Computed values

SevenNet-0 (machine-learned potential) gives rhombohedral RbLuSe2 (No. 166) (+2.25% shear strain between [11-20] and [1-100]) a strain energy of 1.031 meV/atom and a τ of 0.496 GPa.

PET-MAD-S 1.6 (machine-learned potential) predicts that cubic CuZnAs (No. 216) (-1% biaxial strain in the (001) plane) has a strain energy of 0.491 meV/atom and an average in-plane stress (tensile positive) of -0.500 GPa.

PBE gives tetragonal K2SnCl6 (No. 128) (+2.4% biaxial strain in the (001) plane) a strain energy of 1.225 meV/atom and an average in-plane stress (tensile positive) of 0.254 GPa.

SevenNet-0 (machine-learned potential) gives LaH2F (P6/mmm) (+1.6% uniaxial strain along [11-20]) a strain energy of 1.351 meV/atom and a uniaxial stress σ (positive in tension) of 1.556 GPa.

PBEsol gives wurtzite SiGe (+2.4% biaxial strain in the (0001) plane) a strain energy of 14.69 meV/atom and an average in-plane stress (tensile positive) of 4.344 GPa.

PET-OMat-S (machine-learned potential) gives a two-dimensional structure of Hf2TiS6 (-0.75% biaxial strain in its plane) a strain energy of 1.253 meV/atom and a mean normal membrane stress (tension positive) of -0.739 N/m.

PET-MAD-S 1.6 (machine-learned potential) predicts that orthorhombic Hf2VCN2 (No. 71) (-2.4% biaxial strain in the (001) plane) has a strain energy of 21.39 meV/atom and an average in-plane stress (tensile positive) of -13.72 GPa.

PET-OMat-S (machine-learned potential) gives orthorhombic Mn2FeCo (No. 71) (+0.8% biaxial strain in the (001) plane) a strain energy of 1.282 meV/atom and an average in-plane stress (tensile positive) of 2.237 GPa.

PET-OMat-S (machine-learned potential) gives orthorhombic Si5C4Ge (No. 44) (-1% uniaxial strain along [010]) a strain energy of 1.134 meV/atom and a uniaxial stress σ (positive in tension) of -2.901 GPa.

MACE-MPA-0 (machine-learned potential) predicts that orthorhombic NbMo (No. 65) (-3% biaxial strain in the (001) plane, other dimensions held) has a strain energy of 58.29 meV/atom and an average in-plane stress (tensile positive) of -20.59 GPa.

r²SCAN gives rhombohedral NaAuC2N2 (No. 148) (+1% biaxial strain in the (0001) plane, other dimensions held) a strain energy of 0.243 meV/atom and an average in-plane stress (tensile positive) of 0.424 GPa.

PBEsol gives Li4TaCo3O8 (R-3m) (-3% uniaxial strain along [0001]) (remark: doubtful) a strain energy of 5.373 meV/atom.

EAM (force field) predicts that W5Mo2 (I4/mmm) (+1.2% biaxial strain in the (001) plane) has a strain energy of 7.663 meV/atom and an average in-plane stress (tensile positive) of 6.368 GPa.

r²SCAN gives a sheet of TaS2 (+4% biaxial strain in its plane) (remark: doubtful) a strain energy of 36.32 meV/atom.

EAM (force field) predicts that orthorhombic CoPt2Ni (No. 65) (+1% biaxial strain in the (010) plane) has a strain energy of 1.099 meV/atom and an average in-plane stress (tensile positive) of 1.372 GPa.

PBEsol gives SiC (P63mc) (-1% biaxial strain in the (0001) plane) a strain energy of 3.992 meV/atom and an average in-plane stress (tensile positive) of -6.219 GPa.

r²SCAN gives orthorhombic TaNbP2 (No. 44) (-3% biaxial strain in the (010) plane, other dimensions held) a strain energy of 44.43 meV/atom and an average in-plane stress (tensile positive) of -15.70 GPa.

PET-OMAD-S (machine-learned potential) predicts that rhombohedral MoCoNiSi3 (No. 160) (+1.6% biaxial strain in the (0001) plane, other dimensions held) has a strain energy of 8.608 meV/atom and an average in-plane stress (tensile positive) of 5.953 GPa.

PBEsol gives tetragonal SnSi4Ge5 (No. 119) (-2.4% biaxial strain in the (001) plane) a strain energy of 11.54 meV/atom and an average in-plane stress (tensile positive) of -3.476 GPa.

r2SCAN+D3(BJ) predicts that monoclinic Mo2S3Se (No. 11) (+2.4% biaxial strain in the (001) plane, other dimensions held) has a strain energy of 16.90 meV/atom and an average in-plane stress (tensile positive) of 6.033 GPa.

PET-MAD-S 1.6 (machine-learned potential) predicts that trigonal SnSi7 (No. 156) (+1% biaxial strain in the (0001) plane) has a strain energy of 2.516 meV/atom and an average in-plane stress (tensile positive) of 1.783 GPa.

PET-MAD-S 1.6 (machine-learned potential) predicts that orthorhombic Pb3ZrTi2O9 (No. 25) (-1% biaxial strain in the (100) plane) has a strain energy of 1.535 meV/atom and an average in-plane stress (tensile positive) of -1.866 GPa.

MACE-MPA-0 (machine-learned potential) gives Ga4Al2Sb2PN3 (Pm) (+2.4% uniaxial strain along [001], other dimensions held) a strain energy of 3.759 meV/atom and a uniaxial stress σ (positive in tension) of 2.576 GPa.

PET-OMat-S (machine-learned potential) gives tetragonal Ba2TiRuO6 (No. 123) (-1.5% biaxial strain in the (001) plane, other dimensions held) a strain energy of 7.329 meV/atom and an average in-plane stress (tensile positive) of -6.203 GPa.